Calculated properties

Task: estimate the LAK + Boltzmann transport with a constant relaxation time result for Zr5SiSb3 [P63/mcm] (r2SCAN structure) (remark: the same calculation in r2SCAN missed its lab check on Hall coefficients for a constant mean free path).
Answer: weak-field ordinary Hall coefficient at 295 K with the magnetic field along the a axis -29.5 ×10⁻¹⁰ m³/C, ordinary Hall coefficient R0 in the low-field limit (T = 295 K, H ∥ c, negative for electrons) -12.8 ×10⁻¹⁰ m³/C and orientation-averaged normal Hall coefficient at 295 K (low field, negative for n-type conduction) -23.9 ×10⁻¹⁰ m³/C

Q: What does LAK + Boltzmann transport with a constant mean free path give for LuAlB4 [Cmmm] (r2SCAN structure, axes c < a < b) (remark: the same calculation in r2SCAN missed its lab check; so anisotropic that a polycrystal's value can lie far from the mean)?
A: The weak-field ordinary Hall coefficient at 295 K with the magnetic field along the a axis is -4.95 ×10⁻¹⁰ m³/C, the initial slope dρ_H/dB of the ordinary Hall resistivity for B ∥ b at 295 K (negative if electron-like) is 2.96 ×10⁻¹⁰ m³/C, the ordinary Hall coefficient R0 in the low-field limit (T = 295 K, H ∥ c, negative for electrons) is -3.33 ×10⁻¹⁰ m³/C and the orientation-averaged normal Hall coefficient at 295 K (low field, negative for n-type conduction) is -1.77 ×10⁻¹⁰ m³/C.